{"compound": "zinc-blende ZnS", "space_group": "F-43m", "system": "Be substituting for Zn, 1 in 16", "method": "HSE06", "remark": "doubtful: it includes the strain energy of another functional's geometry", "substitution energy [eV]": -0.28}
{"compound": "VMoSb4", "space_group": "Cm", "system": "Bi substituting for Sb (next to 2 Mo, 3 Sb and 1 V), 1 in 24", "method": "LDA", "remark": "doubtful: it includes the strain energy of another functional's geometry", "substitution energy [eV]": 0.67}
{"compound": "monoclinic As2Se3", "space_group": "P21/c", "system": "Bi_Se (site 2 of 3), 1 in 24", "method": "TM", "remark": "doubtful: it includes the strain energy of another functional's geometry", "substitution energy [eV]": 1.15}
{"compound": "Hf5N2", "space_group": "P-1", "system": "Ti substituting for Hf (site 3 of 3), 1 in 20", "method": "HSE06", "substitution energy [eV]": 0.11}
{"compound": "Sc8Se3S4", "space_group": "C2/m", "system": "P_S (site 3 of 3), 1 in 8", "method": "GAM", "remark": "doubtful: it includes the strain energy of another functional's geometry", "substitution energy [eV]": 0.49}
{"compound": "ZnAl2O4 spinel", "space_group": "Fd-3m", "system": "V substituting for Al, 1 in 8", "method": "HSE06", "substitution energy [eV]": 1.14}
{"compound": "Ge9Si7", "space_group": "Cm", "system": "As_Ge (site 8 of 9), 1 in 18", "method": "PET-OMAD-S (machine-learned potential)", "substitution energy [eV]": 0.44}
{"compound": "Mg2Ag5Cu", "space_group": "Pbam", "system": "Au_Mg, 1 in 8", "method": "r²SCAN+SOC", "remark": "doubtful: it includes the strain energy of another functional's geometry", "substitution energy [eV]": 0.24}